Computed values

Q: What does r²SCAN+rVV10 give for RhSeF (P3m1)?
A: The average partial charge on rhodium by Bader partitioning is 0.61 e, the average partial charge on selenium by Bader partitioning is 0.11 e and the average partial charge on fluorine by Bader partitioning is -0.72 e.